First-principles data

* monoclinic SnGe5 (space group Cm), neutral Sn-on-Ge antisite defect (site 10 of 10), 36-atom simulation cell, Ge-rich chemical potentials: DFT-PBEsol formation energy -0.18 eV
* Ca4Mg2As2BiSb (space group Cm): DFT-r2SCAN conduction-band effective mass 0.33 m_e
* tetragonal BiAu2Pd2 (space group P4/mbm), Ni on the Au site, site fraction 1/12: DFT-HSE06 (remark: doubtful) net spin magnetic moment per cell 1 μB, maximum local spin moment 0.996 μB
* orthorhombic Pb2KCsBr6 (space group Amm2): PET-MAD-S 1.6 (machine-learned potential) mean atomic volume 36.9 Å³ per atom
* RaAl2Te4 (space group I422), Y substituting for Ra, 1 in 4: DFT-PBEsol (remark: doubtful) net spin magnetic moment per cell 0.497 μB, maximum local spin moment 0.121 μB
* orthorhombic CoTaP (space group Pnma): DFT-PBEsol density of electronic states g(E) within roughly 0.4 eV on either side of the Fermi level 0.669 states/eV per atom
* SnVTi2, (110) thin film, thickness ≈ 12 Å, indices referred to the ordered cell, Pb substituted for the outermost Sn: DFT-PBEsol density of electronic states g(E) within roughly 0.2 eV on either side of the Fermi level 1.161 states/eV per atom, spin polarisation near the Fermi level -13.73 %, maximum local spin moment 0.763 μB
* Fr2WOCl5 (space group I4mm), (100) surface, 14.3 Å film: DFT-PBEsol (remark: doubtful: the cell isn't fully relaxed) computed band gap 0.00 eV